L12 Pt3Ni (space group Pm-3m); HSE06 (remark: doubtful); volume per atom 14.4 Å³/atom
YSeI (space group Pmmn); MACE-MPA-0+D3(BJ) (machine-learned potential); volume per atom 34.7 Å³/atom